First-principles data

1. hexagonal iron vanadium oxide FeVO3 (No. 194): r²SCAN+rVV10 enthalpy of formation -2.1 eV/atom
2. monoclinic TiAs2S5 (No. 5): vdW-DF-cx enthalpy of formation -0.6 eV/atom
3. Sr2CoReO6 (I4/m): r2SCAN enthalpy of formation -2.3 eV/atom
4. rhombohedral vanadium chromium aluminum carbide VCr4Al2C3 (No. 166), no spin: r2SCAN enthalpy of formation -0.1 eV/atom